Computed values

PdPb4 in Ccce / OFR2 / computed band-gap energy: 0.00 eV